Simulation summary

Crystal, Symmetry, Case, Functional, Remark, Result
SmMn₆Sn₄Ge₂ (samarium manganese tin germanide), P6/mmm, "j: 0.85, double counting: fixed, bands: r2scan, kelvin: 600", "r²SCAN+DMFT at 600 K with J = 0.85 eV and a fixed double counting, paramagnetic, with an assumed rate for phonons", -, DMFT resistivity in the paramagnetic state at 600 K 217 μΩ cm; DMFT thermopower in the paramagnetic state at 600 K -1 μV/K
Fe4Si, I4/m, -, "r²SCAN+DMFT at 600 K with a fixed double counting, paramagnetic, with an assumed rate for phonons", -, DMFT resistivity in the paramagnetic state at 600 K 87 μΩ cm
Fe₃AlSi₂ (iron aluminum silicide), P4/mmm, -, "r²SCAN+DMFT at 600 K with a fixed double counting, paramagnetic, with an assumed rate for phonons", with mostly assumed scattering, DMFT resistivity in the paramagnetic state at 600 K 28 μΩ cm; DMFT thermopower in the paramagnetic state at 600 K -41 μV/K
CrTi₄N₅ (chromium titanium nitride), I4/m, "double counting: fixed, bands: r2scan, kelvin: 600", "r²SCAN+DMFT at 600 K with a fixed double counting, paramagnetic, with an assumed rate for phonons", with mostly assumed scattering, DMFT resistivity in the paramagnetic state at 600 K 75 μΩ cm
Fe₁₁Si₅ (iron silicide), Pm3̄m, -, "r²SCAN+DMFT at 600 K with a fixed double counting, paramagnetic, with an assumed rate for phonons", -, DMFT resistivity in the paramagnetic state at 600 K 201 μΩ cm; DMFT thermopower in the paramagnetic state at 600 K -22 μV/K
Heusler Co₂TiGe, -, "j: 1.25, double counting: fixed, bands: r2scan, kelvin: 600", "r²SCAN+DMFT at 600 K with J = 1.25 eV and a fixed double counting, paramagnetic, with an assumed rate for phonons", -, DMFT resistivity in the paramagnetic state at 600 K 204 μΩ cm
Fe5Ga2Si, R-3m, "double counting: fixed, bands: r2scan, kelvin: 600", "r²SCAN+DMFT at 600 K with a fixed double counting, paramagnetic, with an assumed rate for phonons", -, DMFT resistivity in the paramagnetic state at 600 K 217 μΩ cm
Fe-Co-Al compound FeCo₅Al₄, R3̄m, "u: 7.5, double counting: fixed, bands: r2scan, kelvin: 600", "r²SCAN+DMFT at 600 K with U = 7.5 eV and a fixed double counting, paramagnetic, with an assumed rate for phonons", -, DMFT resistivity in the paramagnetic state at 600 K 223 μΩ cm; DMFT thermopower in the paramagnetic state at 600 K -29 μV/K